Crystal & System & Functional & Remark & Gibbs energy of the product complex relative to the separated reactants (25 °C) [kJ/mol] \\
\hline
aqueous Si–O hydrolysis (cluster: Si(OSiH3)(OH)F-OSiH3, model for: SiO2, reagent: H2O, assisting species: H3PO4) & with 3 extra explicit water molecules and 1 M etchant, via an associative route & r2SCAN-D4/SMD//B3LYP-D4 & this method missed its lab check & 20.9 \\
aqueous-phase Si–H scission by OH⁻ in the Si(SiH3)(OH)2-H cluster model of Si & with 3 extra explicit water molecules and 1 M etchant, via an associative route & ωB97M-V/SMD//B3LYP-D4 & this method missed its lab check & -100.9 \\
breaking of the Si-O bond in a cluster model of SiO2, Si(OH)3-OSiH3, by H3PO4 with H3O⁺ participation in the aqueous phase & 3 extra explicit H2O, [preassociated etchant] = 1 M, associative mechanism & LC-ωPBE-D3(BJ)/SMD//B3LYP-D4 & this method missed its lab check & 27.2 \\
Ga–P oxidation reaction between HO2⁻ and the Ga(OH)2(H2O)–PH2 molecular cluster model of GaP in aqueous solution & 1 M etchant, +3 explicit H2O, multi-step oxidation & PBE0-D3(BJ)/SMD//B3LYP-D4 & this method missed its lab check; includes the metal's uptake of water; the metal may hold too few waters & -384.1 \\